DFT results

FeNaS2 (213) in I-42d; r²SCAN (remark: may be polar); specific surface energy: 0.60 J/m²